Simulation summary

Calculations on an O atom (bonded to O, and to Si of the surface) of intact adsorbed O3 on amorphous SiO$_2$ after drying, with 1.4 free OH/nm² and exposed, strained Si centers (0.69 nm⁻² coverage) with r2SCAN ΔSCF on r2SCAN+rVV10 geometries (remark: its lab check passed, but had no case like this; one small patch, and a learned potential made the glass; the surface is metastable, as it has a lower form; less sure, as electrons probably drifted into a level that the hole pulls down) yield an O 1s BE (vs. E$_{vac}$ of the adsorbate-free surface, one-point calibration to experiment) of 538.75 eV, an E$_B$(O 1s) − E$_B$(substrate O 1s) of 0.58 eV and a final-state contribution to the O 1s core-level shift relative to the substrate peak of -1.50 eV.